[optPBE-vdW] W2S3Te (Pm, No. 6): formation energy = -0.7 eV atom⁻¹
[DFT-HSE06] Nb6IrNi (Pm-3): formation energy = -0.3 eV atom⁻¹